Formula  Case  Method  Mean Si–N distance (defect Si to 4 N neighbours) [angstrom]
w-aluminum nitride  (Si_{Al}–Zn_{Al}) defect complex, charge state 0, C1 symmetry  RPBE at r2SCAN's lattice  1.775